Simulation summary

amorphous In-Ga-Zn-O (In:Ga:Zn = 1:3:6), O atom (bonded to 4 Zn; 3.30 Å from the defect) at an O vacancy holding one H (charge -1; as H on metal; the missing O was bonded to 1 Ga and 3 Zn; nearest metals Ga at 1.8 Å, Zn at 1.9 Å, Zn at 2.2 Å, Zn at 2.6 Å and Zn at 3.3 Å) | LAK on r²SCAN geometries (remark: such values missed their lab check; a learned potential made the glass; metals trap two of the electrons, and in HSE06 such forms are almost never as stable as charge +1) | oxygen-17 quadrupolar coupling C_Q -1.43 MHz
gas-phase dissociation MoEtCl3⁺ (rearranged) → MoCl3 + C2H5⁺ | ωB97M-V//ωB97X-D3(BJ) (remark: not checked against measurements) | dissociation energy at 0 K 1.89 eV
gaseous Co(C6H10)(C5H5) (C6H10 has SMILES C=CCCC=C), from the crystal with space group Pc, 2 formula units per primitive cell, an ordered model of a disordered crystal | rev-vdW-DF2 | dipole moment magnitude 0.50 D | mean bond length ⟨d(Co–C)⟩ 2.051 angstrom
α-quartz GeO₂ (space group P3₁21), nitrogen substituting for oxygen (N_O), charge 0, spin 1/2, about C1 symmetry, nucleus: Ge with 3 O at 1.74 to 1.75 Å and 1 N at 1.82 Å, 1.82 Å from the atom with the most spin, mean of 2 alike | HSE06 (remark: the isotropic part lacks core polarization) | germanium-73 hyperfine tensor eigenvalue closest to zero 21.5 MHz | intermediate-magnitude principal value of the ⁷³Ge hyperfine tensor 22.7 MHz | ⁷³Ge principal hyperfine coupling constant (largest in magnitude) 23.7 MHz
corundum-type Ga₂O₃, chromium interstitial defect (Crᵢ) | r2SCAN | nearest-neighbor Cr-O distance (charge state +6) 1.66 angstrom | nearest-neighbor Cr-O distance (charge state +5) 1.70 angstrom | nearest-neighbor Cr-O distance (charge state +4) 1.79 angstrom | nearest-neighbor Cr-O distance (charge state +3) 1.96 angstrom | nearest-neighbor Cr-O distance (charge state +2) 2.02 angstrom
amorphous In-Ga-Zn-O (In:Ga:Zn = 3:1:1), O atom (bonded to 2 In and 1 Ga; 2.95 Å from the defect) at an O vacancy (charge 0; the missing O was bonded to 3 In and 1 Ga; nearest metals In at 2.1 Å, In at 2.1 Å, Ga at 2.2 Å, In at 2.4 Å and In at 2.6 Å) | r2SCAN (remark: not checked against measurements; a learned potential made the glass; it may ionize in a larger cell; with the core hole its sign may differ) | O 1s binding energy shift in the initial-state approximation, relative to the O mean in the pristine film 0.46 eV | initial-state O 1s core-level shift (CLS) from the same atom's binding energy in the pristine structure 0.52 eV
FCC Rh grain boundary (Σ9, asymmetric tilt, axis [1-10], planes (11 11 -1)/(-1-11)) | PBEsol (remark: not checked against measurements) | W_sep (work of separation) 3.87 J/m²
amorphous In-Ga-Zn-O (In:Ga:Zn = 1:1:2), Ga atom (bonded to 4 O; 3.72 Å from the defect) at an O vacancy (charge 0; the missing O was bonded to 1 In, 1 Ga and 2 Zn; nearest metals Zn at 1.6 Å, Zn at 1.7 Å, In at 2.1 Å, Ga at 2.9 Å and Ga at 3.7 Å) | LAK on r²SCAN geometries (remark: such values missed their lab check; a learned potential made the glass; includes a lasting rearrangement of the glass) | C_Q(⁷¹Ga) -21.3 MHz
adsorbed Ta(HCl)NCl₄ on ε-TaN(10-11) (N termination) | rev-vdW-DF2 (remark: this method missed its lab check; some starts fell apart, so it may be short-lived) | formation energy taking Ta(s), HCl(g), NH₃(g) and H₂(g) as the reference states -7.36 eV
Ta (space group Im-3m), (3 3 -2) surface, unreconstructed, vicinal to (110) | LDA on rescaled PBEsol geometries (remark: not checked against measurements) | E_surf 2.99 J/m²
amorphous Si3N4 with 4.3 F and 4.3 NH per nm², reaction Ru(tmm)(CO)3 → Ru(tmm)(CO)2* + CO (Ru(tmm)(CO)3 = tricarbonyl(trimethylenemethane)ruthenium), 1.16 nm² cell, gas at 10 Pa | transition-state theory on rev-vdW-DF2//r²SCAN+rVV10 (remark: not checked against measurements; its edge-sharing tetrahedra may be unusually reactive; one patch of a glass that a learned potential made; the slab has a lower form; with estimated vibrations) | E_a,des of the gaseous product at 250 °C (Arrhenius) 0.13 eV | log10 of the desorption rate constant of the gaseous product in s⁻¹ at 250 °C 12.0
transfer of a single chlorine atom from adsorbed Al(N(CH₃)₂)Cl₂ to the aluminum-terminated RuAl(100) surface leaving adsorbed Al(N(CH₃)₂)Cl | RPBE//rev-vdW-DF2 (remark: this method puts whole depositions too far uphill) | Δ_rE for separately adsorbed species 0.33 eV
thermal ALD of CoSi on Co/Si-terminated CoSi(100) using Co(CH₂CHCH₂)(CO)₃ and then Si₂H₆, doses: 10 Pa for 2 s then 100 Pa for 10 s, with 5 s purges | a mean-field microkinetic model on RPBE//rev-vdW-DF2 (worse than guessing on published processes) (remark: this model missed its lab check; growth from the precursor alone may be false; the model has no sink for the precursor's carbon, so any that stays limits growth; unlimited, CVD-like growth from an endless supply of gas, off the film's composition) | net growth per cycle (GPC) of Co at 300 °C 0.31 atoms/nm² | net growth per cycle (GPC) of Si at 300 °C 0.62 atoms/nm²
Y-substituted AlN in the rocksalt structure (Y cation-site fraction 16.7%), stress-free, one quasi-random Al40Y8N48 cell | HSE06 on r²SCAN+rVV10 geometries (remark: this method missed its lab check) | computed bandgap energy (counting any defect levels) 3.28 eV
Gd-doped m-HfO₂ (P21/c), 12.5 cat% Gd, with 3.12% compensating O vacancies, clamped to the polar phase's (001) plane at -2% biaxial strain, in its own lowest orientation, one quasi-random Hf28Gd4O62 cell | r²SCAN+rVV10 (remark: not checked against measurements) | short lattice constant of the pseudocubic cell 4.964 angstrom | intermediate pseudocubic lattice constant 5.151 angstrom | longest edge of the pseudocubic cell 5.385 angstrom
amorphous In-Ga-Zn-O (In:Ga:Zn = 10:1:1), O atom (bonded to 4 In; 3.35 Å from the defect) at an O vacancy holding one H (charge +1; as H on metal; the missing O was bonded to 3 In; nearest metals In at 2.1 Å, In at 2.2 Å, In at 2.3 Å, In at 3.5 Å and In at 3.8 Å) | r2SCAN (remark: not checked against measurements; a learned potential made the glass; without the cell's charged background, about 0.2 eV higher per unit of positive charge; with the core hole its sign may differ) | O 1s binding energy shift in the initial-state approximation, relative to the O mean in the pristine film -0.07 eV | initial-state O 1s core-level shift (CLS) from the same atom's binding energy in the pristine structure 0.22 eV
CuAu-I ordered InGaAs2 (space group P-4m2), vacancy of In next to interstitial H, an ordered alloy, in its lowest form at each charge | r2SCAN (remark: not checked against measurements) | lowest of the three principal elastic dipole components, charge -1, Fermi level pinned to the VBM (positive = lattice dilation) -12.9 eV | P_2 (principal elastic dipole components ordered P_1 ≤ P_2 ≤ P_3, positive = expansive), q = -1, E_F = E_VBM -7.1 eV | largest principal elastic dipole component, q = -1, Fermi level referenced to and set at the VBM (positive sign for lattice dilation) -2.1 eV
rutile TiO₂ (space group P4₂/mnm), vacancy on the oxygen sublattice (V_O), charge +2, atom: Ti with 5 O at 1.78 to 1.93 Å, 2.3 Å from the defect | r2SCAN | ground-state Bader charge of Ti 2.27 e | shift in the QTAIM atomic charge of Ti from its value in the defect-free crystal -0.07 e
elementary step cyclo[CCCH₂CH₂CHCHCH₂CH]* → cyclo[CCCH₂CH₂CCHCH₂CH]* + H* on the Ru(0001) surface | r²SCAN+rVV10//rev-vdW-DF2 (remark: not checked against measurements) | Δ_rE for separately adsorbed species -0.15 eV
hexagonal LuOs₂ (space group P6₃/mmc), (10-10) top surface, current along [-12-10], single crystal with fully diffuse surfaces | r²SCAN + a Boltzmann size-effect model (remark: not checked against measurements; its bulk resistivity comes from a calculation that missed its lab check; the mean free path is too short for Boltzmann transport to be reliable) | ρ(295 K) of a square wire, w = h = 5 nm 146 μΩ-cm | ρ(295 K) of a square wire, w = h = 10 nm 131 μΩ-cm | ρ(295 K) of a square wire, w = h = 20 nm 123 μΩ-cm
the gas-phase dissociative ionization e⁻ + SnH(NH2)3 → Sn(NH2)3 + H⁺ + 2 e⁻ | ωB97M-V//ωB97X-D3(BJ) (remark: not checked against measurements) | thermochemical threshold at 0 K 16.44 eV
polar orthorhombic (Pca21) HfO₂ with Ti on 25% of the cation sites, stress-free, one quasi-random Hf24Ti8O64 cell, uniform polarization reversal through the tetragonal structure | HSE06 on r²SCAN+rVV10 geometries (remark: not checked against measurements; the tetragonal structure is no minimum here, so the path may pass by others) | ferroelectric switching energy barrier 32.6 meV per formula unit
SiH3N(CH3)2 adsorbed on Si-terminated Mo3Si(110) | rev-vdW-DF2 (remark: this method missed its lab check) | E_ads (negative if bound) -2.26 eV | formation energy relative to CH₄(g), NH₃(g), SiH₄(g) and H₂(g) -0.64 eV
loss of one I atom from adsorbed MoI₂ to the surface, forming MoI* and I*, on Si-terminated MoSi₂(112) in the tetragonal phase | RPBE//rev-vdW-DF2 | barrier height from the adsorbed reactant to the transition state 0.32 eV
wurtzite AlN, lithium interstitial defect (Liᵢ), charge +1, no free-carrier scattering, 1e20 defects/cm³, 300 K, relaxation-time approximation | HSE06 (partly with r²SCAN force constants) + T-matrix and Boltzmann transport (remark: the same calculation in r2SCAN missed its lab check on dopants that give free carriers; the defect's scattering is probably a little low) | vibrational frequency below which modes carry 50% of the phonon heat flux 4.1 THz | MFP at the 50% point of the phonon thermal conductivity accumulation function 510 nm
Si(100)-(2×1):Cl with one Cl on each dimer atom, etch step (*Ge)2(*GeCl)SiCl + Cl2(g) → (*Ge)2SiCl2 + *GeCl2 (Cl2 breaking the Si-Ge dimer bond; Ge in place of three of the site's Si neighbours), 1.18 nm² cell | r²SCAN+rVV10 | length of the newly formed Si-Cl bond in the product 2.12 angstrom | length of the newly formed Ge-Cl bond in the product 2.26 angstrom
RuCp2 adsorbed on α-cristobalite SiO2(101) with 4.9 single silanols per nm², coverage 0.61 per nm², intact | RPA+rSE@PBEsol//r²SCAN+rVV10 (remark: not checked against measurements) | adsorption energy E_ads (negative = exothermic) -0.74 eV
Fd-3m Si_(1−x)As_x with x = 0.463% (2.3×10²⁰ substitutional As atoms per cm³), periodic array of neutral dopants, at the undoped r2SCAN lattice, no spin-orbit coupling | LAK on r²SCAN geometries (remark: not checked against measurements) | v_doped/v_undoped (band velocity at the Fermi surface, supercell folding corrected) 0.95 | Bloch spectral weight of the unfolded band at the Fermi level E_F 95 % | As contribution to the band at the Fermi level 2.9 % | pre-doping band weight on the replaced atom at E_F 0.5 %
otherwise clean Si(001)-2×1, reaction Cl* + H* → HCl(g) (recombinative desorption) at facing atoms of two dimer rows (Ge-Cl and Ge-H), 2.36 nm² cell | HSE06-D3(BJ)//r²SCAN+rVV10 (remark: not checked against measurements; a state with two lone dangling bonds may have a lower, spin-polarized form) | ΔE_rxn (separated products) 1.70 eV | ΔE_rxn (adsorbed products, before desorption) 1.27 eV | E_des of the gaseous product 0.43 eV
amorphous In-Ga-Zn oxide (In:Ga:Zn = 5:1:6), Zn atom (bonded to 4 O; 2.75 Å from the defect) at interstitial H (charge -1; as H on metal; nearest metals Zn at 1.7 Å, Zn at 1.8 Å, Zn at 2.7 Å, Zn at 3.1 Å and Zn at 3.2 Å) | r2SCAN (remark: such values missed their lab check; a learned potential made the glass; usually not the lowest form at this charge) | ⁶⁷Zn NQCC (C_Q) 13.0 MHz | asymmetry parameter η of the electric field gradient tensor 0.87
tetragonal P42/nmc phase of ZrO₂ with La (12.5% of cation sites) and Si (6.25% of cation sites), charge-balanced by vacancies on 3.12% of the O sublattice, stress-free, one quasi-random Zr26La4Si2O62 cell | HSE06 (remark: the same calculation in r2SCAN+rVV10 missed its lab check; the tetragonal cell is distorted, and is tetragonal only on average) | average low-frequency dielectric constant at constant strain 28.4 | smallest principal component of the clamped static dielectric tensor 26.8 | middle eigenvalue of the static dielectric tensor at fixed strain 28.1 | greatest principal value of the static relative permittivity tensor at zero strain change 30.3
vacancy-compensated Ca-doped Pca2₁ Hf₀.₅Zr₀.₅O₂, Ca on 3.12% of cation sites and vacancies on 1.56% of O sites, stress-free, one quasi-random Zr16Hf15CaO63 cell, single domain, axis 1 the long one and 3 along the polarization as counted from fluorite | PBEsol (remark: not checked against measurements) | piezoelectric modulus d33 -2.0 pm/V | piezoelectric modulus d31 -1.7 pm/V | piezoelectric modulus d32 -2.8 pm/V | piezoelectric modulus d15 -2.4 pm/V | piezoelectric modulus d24 8.4 pm/V | thin-film piezoelectric coefficient d33,f along c, substrate-clamped -3.47 pm/V